HSE06 ΔSCF on r2SCAN+rVV10 geometries gives a surface Hf atom (bonded to 6 O, and to I of the adsorbate; 1.3 Å below the adsorbate-free surface's top heavy atom; one of 4 alike) beside reacted SiI4 (split into I3Si (on Hf and O) and I (on Hf)) on HfO2(-111) (monoclinic, clean surface) (coverage 0.76 per nm²) (remark: its lab check passed, but had no case like this; its calibration, in a metal, may not carry over; other products may be lower; less sure for a transition metal in a compound) a Hf 4f7/2 core-level binding energy (CLBE, from the surface's pre-adsorption vacuum level, aligned to one measured peak) of 21.48 eV.